Calculations on triclinic ScIn3O3 [P1] with r2SCAN yield an energy of formation of -1.99 eV per atom.
Calculations on HfTi2O5 [Cc] with r2SCAN+U yield an energy of formation of -3.40 eV per atom.